- N_O in a-InGaZnO4 (cooling rate 3 K/ps), at an O site originally bonded to Zn at 1.96 Å, Ga at 2.02 Å, In at 2.19 Å, In at 2.26 Å: DFT-r2SCAN (remark: a learned potential made the glass; not checked against measurements, and a related check on crystals missed; a single hole may be bound too weakly; one site in one model) transition level below conduction band (+1/0) 0.65 eV, transition level below conduction band (0/-1) 0.81 eV, transition level above valence band (+1/0) 0.70 eV, transition level above valence band (0/-1) 0.54 eV